{"formula": "Ta((CH3)3CN)(N(CH3)2)2(NH3) adsorbed on N-terminated ε-TaN(10-11)", "xc": "rev-vdW-DF2", "shortest adsorbate-to-substrate Ta–N bond distance [Å]": 2.26, "shortest Ta-Ta bond length at the adsorbate/surface interface [Å]": 2.94, "shortest adsorbate-to-substrate H–Ta bond distance [Å]": 2.25, "shortest adsorbate-to-substrate N–Ta bond distance [Å]": 2.21, "longest intra-adsorbate C-C bond length [Å]": 1.55, "maximum Ta–N bond distance in the adsorbate [Å]": 2.36}